formula; symmetry; system; functional; volume [A^3/atom]
CaCo2O4; Pnma; -; DFT (r2SCAN); 9.3
CsCl-type RuSi; Pm-3m, no. 221; under biaxial strain of -1% in the (001) plane; PET-OMat-S (machine-learned potential); 12.5
AlTaCo6; P4/mmm; -; SevenNet-l3i5 (machine-learned potential); 11.8
rhombohedral MnFe2Ge; R-3m, no. 166; under biaxial strain of -3% in the (0001) plane; SevenNet-0 (machine-learned potential); 11.2
rhombohedral BiSb3S6; R3m, no. 160; -; revPBE+D3; 25.0
GeSb2Se2Te2; R-3m; -; SevenNet-l3i5 (machine-learned potential); 28.1
monoclinic ZrPtS2Se2; Pm, no. 6; -; r²SCAN+D3(BJ); 21.9
ZnGe4S5; I4/mmm; at 6 GPa; DFT (PBEsol); 17.1